Calculated properties

Calculations on BaCdPbO4 (space group I4mm, no. 107) with DFT-PBE yield a formation energy of -1.25 eV/atom.